Calculated properties

Compound; Case; Functional; Remark; Intrinsic coercive field from the path's steepest slope (forward) [MV/cm]; Intrinsic coercive field from the path's steepest slope (backward) [MV/cm]
boron-doped HfO2 in the polar Pca2_1 phase, B on 6.25% of cation sites with compensating V_O on 1.56% of O sites; stress-free, one quasi-random Hf30B2O63 cell, uniform polarization reversal with oxygen crossing the cation planes, through Pbcm; PBEsol; "the same calculation in r2SCAN+rVV10 missed its lab check; real films switch at far lower fields"; 39.0; 24.9